Calculated properties

BrCl₃CsMgRb in I4mm
functional: r²SCAN+D3(BJ)
remark: doubtful: it includes the strain energy of another functional's geometry
RbCsMgCl₄–RbCsMgBr₄ mixing energy (I4mm endmembers as reference): -10.81 meV atom⁻¹